formula, space group, case, functional, maximum directional lattice thermal conductivity at room temperature from the Boltzmann transport equation with r2SCAN [W/m-K], "Tr(κL)/3 of the isotopically pure material at room temperature (BTE, r2SCAN functional) [W/m-K]", 4ph scattering rate Γ_4ph normalised by the total rate for heat-carrying modes at room temperature (BTE with r2SCAN force constants) [%], r2SCAN BTE mean free path Λ50 at 50% thermal conductivity accumulation at room temperature [nm], κL along c at room temperature (r2SCAN-BTE) [W/m-K]
Al2WSiON4, "P3m1, no. 156", temperature: 300, r2SCAN+rVV10, 213.53, 150.41, 1.6, 157.4, 5.95